| Compound | Space group | Case | Theory | Remark | Energy relative to the Cm order with 44% unlike pairs [meV/atom] |
|---|---|---|---|---|---|
| GaAl2N3 | Cm | Cm chemical order, 50% hetero-pairs | PBE | - | -2.392 |
| In3As2Sb | Cm | Cm chemical order, 50% hetero-pairs | MACE-MPA-0 (machine-learned potential) | - | -3.776 |
| Ga3PAs2 | Cm | - | PBEsol | - | 0.961 |
| Ga2AlAs3 | Cm | - | r2SCAN | doubtful: it includes the strain energy of another functional's geometry | -0.576 |
| Cd2SSe | Cm | - | PBEsol | doubtful: it includes the strain energy of another functional's geometry | 1.270 |
| MgZn2O3 | Cm | Cm chemical order, 39% hetero-pairs | LDA | - | 0.622 |
| ordered Ga0.5Al0.5P | Cm | Cm chemical order, 56% hetero-pairs | r2SCAN | - | 0.658 |
| AlGaAs2 | Cm | Cm order with 50% unlike pairs | GFN1-xTB (tight binding) | - | -1.616 |
| In2AlSb3 | Cm | Cm chemical order, 39% hetero-pairs | PBEsol | - | -2.448 |